Q: What does GGA-PBE give for a h-BN-type MgO(0001) slab (10.6 Å film)?
A: The mean nearest-neighbour distance is 2.034 angstrom, the slab thickness between the outermost nuclei is 8.537 angstrom and the separation of the closest pair of atoms is 2.034 angstrom.